First-principles data

Crystal; Space group; System; Functional; Remark; Result
IrAl; Pm-3m; free-standing 0.21 nm thick (110) film, 1 atomic layer; r²SCAN; magnetic here, unlike the bulk, perhaps spuriously; "largest atomic moment, m_max 0.71 μ_B; lowest signed atom-resolved magnetic moment (positive along the largest moment) -0.02 μ_B; Σμ_i over all atoms in the 2-atom cell 0.69 μ_B"
a-InGaZnO₄; -; "In atom (neighbours O at 2.08, 2.19, 2.21, 2.22 and 2.42 Å; nearest metal Zn at 2.95 Å; 2.14 Å from the defect) with the most spin in its sphere at an O vacancy (charge +1; the missing O was bonded to 1 In and 3 Zn; nearest metals Zn at 1.9 Å, Zn at 2.1 Å, In at 2.1 Å, Zn at 2.5 Å and Ga at 3.3 Å)"; LAK on r2SCAN geometries; "a learned potential made the glass; it may ionize in a larger cell; this form is never the stable one in HSE06"; "spin-up minus spin-down s-electron count in the atomic PAW sphere 0.078 electrons; l = 1 projected spin population in the atom's PAW augmentation sphere 0.044 electrons; nd↑ − nd↓ in the atom's PAW sphere 0.004 electrons"
gaseous CH2=CMeCOOMe⁺; -; doublet, cation of: methyl methacrylate; ωB97X-D3(BJ); -; "highest Hirshfeld spin population on one C atom that bears no H 0.19; Hirshfeld group spin population ρ_spin(CH₂) 0.41"
initially clean GaAs(110) after adsorption of 4.4 Cl atoms per nm²; -; 1.35 nm² surface cell; rev-vdW-DF2//r2SCAN+rVV10; "a rebuilt layer, which a real surface needn't reach; r2SCAN+rVV10 missed its lab check on level shifts"; modification-induced vacuum level shift, measured against the potential deep inside the slab 0.83 eV
normal spinel MgAl₂O₄; -; arsenic substitutional on magnesium; r2SCAN with HSE06 band edges; the host's gap may be too narrow; "ε(1+/0) − Ev 4.75 eV; Ec − ε(1+/0) 2.43 eV; ε(0/1−) − Ev 5.75 eV; Ec − ε(0/1−) 1.43 eV"
bilayer 3R-WS₂ with stacking sequence AbA-BcB from bottom to top; -; P = 4 GPa along the layer normal, ABC notation starting at the bottom, uppercase for anion sites; HSE06 on r2SCAN+rVV10 geometries; not checked against measurements; theoretical electronic band gap 1.58 eV
Au; Fm3̄m; aluminum on a lattice site; PBEsol + defect scattering theory; -; residual resistivity per atomic percent in the dilute limit 1.76 μΩ cm per at.%
tetragonal (P42/nmc) ZrO₂ doped with 12.5 at.% Ti (cation basis); -; relaxed lattice parameters and positions (zero stress), one Zr₂₈Ti₄O₆₄ SQS, no configurational averaging; HSE06; "the same calculation in r2SCAN+rVV10 missed its lab check; the tetragonal cell is distorted, and is tetragonal only on average"; "mean static relative permittivity at constant strain 52.4; smallest principal component of the clamped static dielectric tensor 19.6; intermediate principal value of the clamped static dielectric tensor 63.7; highest principal component of the static clamped-strain permittivity 74.0"
CoSi₂; Fm3̄m; fluorite lattice, [100] tensile loading under constant 4 GPa hydrostatic confinement, all other strains free to relax, stress and strain as increments from the hydrostatic preload; r²SCAN; run without spin, though a magnetic state lies lower at the highest stress; length of the most stretched Si–Si bond at 12.5% tensile strain 2.969 Å
polar orthorhombic (Pca21) HfO₂ with Nb on 3.12% of the cation sites and N on 1.56% of the anion sites; -; relaxed lattice parameters and positions (zero stress), one Hf₃₁NbO₆₃N SQS, no configurational averaging; LDA; not checked against measurements; "a lattice parameter 5.181 Å; b lattice parameter 4.973 Å; c-axis lattice parameter 4.997 Å"
Al-containing symmetric tilt CSL boundary Σ13 (320)[001] in fcc-Cu; -; 1.45 at/nm² of solute; PBEsol; the same calculation in r2SCAN missed its lab check; impurity segregation energy at its preferred segregation site, relative to its preferred site in bulk copper (negative if bound) -0.24 eV
amorphous 2:1:3 indium-gallium-zinc oxide; -; "O atom (bonded to 1 In and 3 Zn; 3.36 Å from the defect) at interstitial H (charge +1; as a hydroxyl; nearest metals In at 2.3 Å, Zn at 2.5 Å, In at 2.6 Å, Zn at 3.0 Å and In at 3.1 Å)"; HSE06 on r2SCAN geometries; "such values missed their lab check; a learned potential made the glass"; ¹⁷O C_Q 1.84 MHz